Calculations on a single Sn adatom at an A step (with a square microfacet) of Ir(111) with RPBE (remark: the same calculation in r2SCAN+rVV10 missed its lab check on metal adatoms) yield a step-foot adsorption energy, E_ads = E(slab+atom) − E(slab) − E(atom) of -5.054 eV.